| crystal | case | theory | remark | log10 of the relative uptake rate on Ru(0001) versus Si3N4 at 150 °C |
|---|---|---|---|---|
| bare Ru(0001) versus amorphous Si3N4 with 4.3 NH2 and 4.3 NH per nm² | initial uptake of bis(ethylcyclopentadienyl)ruthenium after the inhibitor butanoic acid (100 Pa; a full layer wherever it stays), partial pressure of the precursor: 10 Pa | transition-state theory on optB88-vdW//r2SCAN+rVV10 (no better than guessing on published processes) | r2SCAN+rVV10 missed its lab check on sticking probabilities; first steps on ideal surfaces, not a film's selectivity; one patch of a glass that a learned potential made; the slab has a lower form; this approach missed its lab check on selectivity; uptake on Ru(0001) is rough; uptake on Si3N4 may be too low | 18.0 |